Calculated properties

EtSH adsorbed on α-quartz SiO2(0001) with 9.7 geminal silanols per nm², molecularly adsorbed at 0.70 per nm² / RPA@PBEsol//r2SCAN+rVV10 (remark: the same calculation in CCSD(T)-corrected RPA+rSE missed its lab check) / adsorption energy (negative if bound): -0.26 eV